| compound | space group | case | functional | remark | result |
|---|---|---|---|---|---|
| TiAl3-type TaPd3 (114) surface | - | - | r2SCAN meta-GGA | - | WF 4.5 eV |
| LiMoO2(PO4) | Pna21 | - | r2SCAN meta-GGA | - | formation energy per atom -2.3 eV/atom |
| U2O2Se (01-11) surface | P-3m1 | - | r2SCAN meta-GGA | on (01−11), next to U | r2SCAN activation energy for dissociation of adsorbed H2 0.91 eV; ΔE‡_diss from H2(g) (r²SCAN) 0.801 eV; r2SCAN dissociative adsorption energy of H2 (adjacent fragments) -0.31 eV; r2SCAN TS energy for H2 dissociation relative to the gas-phase molecule and clean surface 0.80 eV |
| Gd3NCl6 | P-1 | - | r2SCAN meta-GGA | - | bulk modulus B 35 GPa |
| AgZnGaTe3 | C222 | - | HSE06 hybrid DFT | - | calculated energy gap 1.0 eV |
| Ca2VO4 | I4/mmm | - | r2SCAN+U | - | volumetric mass density 3.84 g/cc; ΔE vs. competing phases 25 meV per atom |
| YZrSn | I4/mmm | - | r2SCAN meta-GGA | - | atomic volume 26 Å³/atom |
| NdZrIr (001) surface | Pnma | - | r2SCAN meta-GGA | - | WF 2.8 eV |
| CsCl-type MgRh | Pm-3m | (110) surface | r2SCAN meta-GGA | - | H adsorption energy (r2SCAN) -1.02 eV; S adsorption energy (r2SCAN) -2.431 eV; r2SCAN adsorption energy of H relative to that of S 1.41 eV |
| PbGaO2 | R-3m | (01-15) surface | r2SCAN meta-GGA | - | WF 3.5 eV |
| Au3Bi5Sb | P31m | - | r2SCAN meta-GGA | - | elastic shear modulus 12 GPa; modulus of elasticity 33 GPa |
| MnVO4 | C2/c | - | r2SCAN+U | - | maximum local moment m_max 3.33 μB; net magnetization 0.00 T; energy of the lowest non-ferromagnetic order relative to the ferromagnetic state -2 meV per magnetic atom |